Computed values

## Si3CO8 [P1]
DFT (PBEsol) results
C–neighbour distance averaged over the 4 closest atoms: 1.385 Å